r2SCAN+rVV10 gives hexagonal Ta2GaC (0001) on top of tetragonal Si3Ge (112) [diamond structure (110)] a shortest interfacial contact distance of 2.55 Å and an interface dipole potential step ΔV of 0.33 eV.